First-principles data

Q: What does CHGNet 0.3.0 (machine-learned potential) give for CoNi2Al3 (P4/mmm) (-1% biaxial strain in the (001) plane)?
A: The E(ε) − E(0) is 1.033 meV per atom and the avg. in-plane stress (+ = tension) is -1.275 GPa.